At the r2SCAN meta-GGA level, NiAg$_2$In$_6$ in P$\bar{3}$m1, #164 shows an E$_{form}$ of -0.10 eV/atom.
According to r2SCAN meta-GGA, SrLa16Au24Al7 in Cm has an E$_{form}$ of -0.83 eV/atom.
According to r2SCAN meta-GGA, Zn$_2$(NH$_2$)F$_3$ in Amm2, #38 has an E$_{form}$ of -1.60 eV/atom.
According to r2SCAN meta-GGA, Cs2Na3WAs3Se in P21/c has an E$_{form}$ of -0.66 eV/atom.
According to r2SCAN+U+rVV10, LiCuO$_2$ in I4$_1$/amd, #141 has an E$_{form}$ of -1.23 eV/atom.
According to r2SCAN+U, Sr$_7$CrTa$_4$V$_4$O$_{24}$ in Cmm2, #35 has an E$_{form}$ of -3.13 eV/atom.
According to r2SCAN meta-GGA, Al$_{15}$CrN$_{16}$ in P3m1, #156 has an E$_{form}$ of -1.53 eV/atom.
According to r2SCAN+rVV10, FeSb$_8$(BF$_4$)$_7$F$_{36}$ in Cm, #8 has an E$_{form}$ of -2.60 eV/atom.